Calculated properties

crystal & symmetry & theory & remark & result \\
\hline
Ni$_{2}$SiO$_{4}$ olivine & - & Boltzmann equation in r2SCAN+U & without scattering by spins & ratio of κ$_{ph}$ along the most conductive direction to that along the least conductive (300 K, Boltzmann equation, r²SCAN+U) 1.79; lattice thermal conductivity along the least conductive direction at 300 K (BTE, r2SCAN+U) 8.70 W m-1 K-1; Tr(κ$_{ph}$)/3 at 300 K from the phonon Boltzmann equation at the r2SCAN+U level 12.43 W m-1 K-1 \\
CrSbO4 & Cmmm & Boltzmann equation in r2SCAN+U & without scattering by spins & ratio of κ$_{ph}$ along the most conductive direction to that along the least conductive (300 K, Boltzmann equation, r²SCAN+U) 2.17; lattice thermal conductivity along the least conductive direction at 300 K (BTE, r2SCAN+U) 34.80 W m-1 K-1; average lattice thermal conductivity at 300 K (r2SCAN+U) 52.0 W m-1 K-1 \\
MgCo$_{2}$Tc$_{2}$O$_{8}$ & Imm2 & Boltzmann equation in r2SCAN+U & without scattering by spins & ratio of κ$_{ph}$ along the most conductive direction to that along the least conductive (300 K, Boltzmann equation, r²SCAN+U) 1.04; lattice thermal conductivity along the least conductive direction at 300 K (BTE, r2SCAN+U) 26.53 W m-1 K-1; Tr(κ$_{ph}$)/3 at 300 K from the phonon Boltzmann equation at the r2SCAN+U level 27.02 W m-1 K-1; mean phonon thermal conductivity κ$_{ph}$ at 300 K and 20 nm grain size calculated using r2SCAN with a Hubbard U correction 5.67 W m-1 K-1 \\
BiNiO$_{4}$ & I4$_{1}$md & Boltzmann equation in r2SCAN+U & without scattering by spins & ratio of κ$_{ph}$ along the most conductive direction to that along the least conductive (300 K, Boltzmann equation, r²SCAN+U) 1.56; lattice thermal conductivity along the least conductive direction at 300 K (BTE, r2SCAN+U) 6.53 W m-1 K-1; average lattice thermal conductivity at 300 K (r2SCAN+U) 7.70 W m-1 K-1 \\
SrV2O5 & Pmmn & Boltzmann equation in r2SCAN+U & without scattering by spins & ratio of κ$_{ph}$ along the most conductive direction to that along the least conductive (300 K, Boltzmann equation, r²SCAN+U) 2.19; lattice thermal conductivity κ$_{l}$ along the lowest-conductivity direction, calculated with r²SCAN+U at 300 K 4.57 W m-1 K-1; Tr(κ$_{ph}$)/3 at 300 K from the phonon Boltzmann equation at the r2SCAN+U level 7.23 W m-1 K-1 \\
Ba$_{3}$Fe$_{2}$TeO$_{9}$ & P6$_{3}$mc & Boltzmann equation in r2SCAN+U & without scattering by spins & ratio of κ$_{ph}$ along the most conductive direction to that along the least conductive (300 K, Boltzmann equation, r²SCAN+U) 1.01; lattice thermal conductivity along the least conductive direction at 300 K (BTE, r2SCAN+U) 2.59 W m-1 K-1; average lattice thermal conductivity at 300 K (r2SCAN+U) 2.60 W m-1 K-1 \\
Tl$_{2}$Cu$_{3}$(SeO$_{3}$)$_{6}$ & P-1 & Boltzmann equation in r2SCAN+U & without scattering by spins & ratio of κ$_{ph}$ along the most conductive direction to that along the least conductive (300 K, Boltzmann equation, r²SCAN+U) 2.46; lattice thermal conductivity along the least conductive direction at 300 K (BTE, r2SCAN+U) 0.85 W m-1 K-1; average lattice thermal conductivity at 300 K (r2SCAN+U) 1.34 W m-1 K-1 \\
LuWO$_{4}$ & P2/c & Boltzmann equation in r2SCAN+U & without scattering by spins & ratio of κ$_{ph}$ along the most conductive direction to that along the least conductive (300 K, Boltzmann equation, r²SCAN+U) 1.80; lattice thermal conductivity along the least conductive direction at 300 K (BTE, r2SCAN+U) 4.53 W m-1 K-1; Tr(κ$_{ph}$)/3 at 300 K from the phonon Boltzmann equation at the r2SCAN+U level 6.60 W m-1 K-1; mean phonon thermal conductivity κ$_{ph}$ at 300 K and 20 nm grain size calculated using r2SCAN with a Hubbard U correction 2.95 W m-1 K-1 \\
PtCrSbO$_{6}$ & P4$_{2}$nm & Boltzmann equation in r2SCAN+U & without scattering by spins & ratio of κ$_{ph}$ along the most conductive direction to that along the least conductive (300 K, Boltzmann equation, r²SCAN+U) 1.41; lattice thermal conductivity along the least conductive direction at 300 K (BTE, r2SCAN+U) 30.52 W m-1 K-1; average lattice thermal conductivity at 300 K (r2SCAN+U) 34.7 W m-1 K-1 \\
Na$_{2}$Ni$_{3}$O$_{5}$ & P-1 & Boltzmann equation in r2SCAN+U & without scattering by spins & ratio of κ$_{ph}$ along the most conductive direction to that along the least conductive (300 K, Boltzmann equation, r²SCAN+U) 1.63; lattice thermal conductivity along the least conductive direction at 300 K (BTE, r2SCAN+U) 7.20 W m-1 K-1; average lattice thermal conductivity at 300 K (r2SCAN+U) 9.40 W m-1 K-1 \\
YCr(BO$_{3}$)$_{2}$ & R-3 & Boltzmann equation in r2SCAN+U & without scattering by spins & ratio of κ$_{ph}$ along the most conductive direction to that along the least conductive (300 K, Boltzmann equation, r²SCAN+U) 1.21; lattice thermal conductivity along the least conductive direction at 300 K (BTE, r2SCAN+U) 10.69 W m-1 K-1; Tr(κ$_{ph}$)/3 at 300 K from the phonon Boltzmann equation at the r2SCAN+U level 12.22 W m-1 K-1; mean phonon thermal conductivity κ$_{ph}$ at 300 K and 20 nm grain size calculated using r2SCAN with a Hubbard U correction 4.49 W m-1 K-1 \\
V$_{3}$Si$_{2}$O$_{8}$ & Pc & Boltzmann equation in r2SCAN+U & without scattering by spins & ratio of κ$_{ph}$ along the most conductive direction to that along the least conductive (300 K, Boltzmann equation, r²SCAN+U) 1.04; lattice thermal conductivity along the least conductive direction at 300 K (BTE, r2SCAN+U) 14.40 W m-1 K-1; average lattice thermal conductivity at 300 K (r2SCAN+U) 14.64 W m-1 K-1 \\